Calculated properties

Formula	Space group	Case	Functional	Remark	Work function [eV]
(100)-oriented FeIr2Pt surface	I-4m2, No. 119	3.8 Å slab	HSE06	-	5.00
Ca6GaAl	I4/mmm	(100) surface, 5.2 Å film	HSE06	-	2.87
ZrSeHI	R3m	sheet, 3 layers	LDA	doubtful	3.04
SrCu3	R-3m	(11-20) surface, 4.2 Å film	PBEsol	-	3.69
(11-20)-oriented AuInSb surface	P3m1, No. 156	6.1 Å slab	LDA	-	4.61
(010)-oriented α-Nb2C surface	Pnma, No. 62	7.7 Å slab	r2SCAN	-	3.28
Ca3Mg4Y2	-	(0001) film, about 10 Å thick (on the ordered crystal's own axes)	PBEsol	-	2.62
HfZr2TiTe8	P2/m, No. 10	atomically thin sheet, layer count 2	MVS	-	5.15